Computed values

At the r²SCAN level, YSbTe (space group Pnma) (carriers: electrons, per-atom: 0.1) (remark: the doped crystal may be unstable) shows a superconducting temperature with 0.1 electrons per atom in r2SCAN of 9.4 K, a superconducting temperature by anisotropic theory with 0.1 electrons per atom in r2SCAN of 9.8 K, an electron-phonon coupling λ with 0.1 electrons per atom in r2SCAN of 1.16 and a logarithmic mean energy of the phonons that couple with 0.1 electrons per atom in r2SCAN of 8.8 meV.
At the r²SCAN level, orthorhombic Ba1 O3 Sr2 (space group Immm) (carriers: electrons, per-atom: 0.1) shows a superconducting temperature with 0.1 electrons per atom in r2SCAN of 0.0 K, a superconducting temperature by anisotropic theory with 0.1 electrons per atom in r2SCAN of 0.0 K, an electron-phonon coupling λ with 0.1 electrons per atom in r2SCAN of 0.28 and a logarithmic mean energy of the phonons that couple with 0.1 electrons per atom in r2SCAN of 23.2 meV.